Simulation summary

DFT-PBEsol run on W3Zn3O8 [R-3m] finished: volume = 10.8 Å³/atom
HSE06+D3(BJ) run on 2H-niobium(IV) selenide, +4.5% uniaxial strain along [1-100] finished: calculated band gap = 0.00 eV; vs experiment: unstrained NbSe2 (2H, P63/mmc): band gap = 0 eV (a metal, no gap)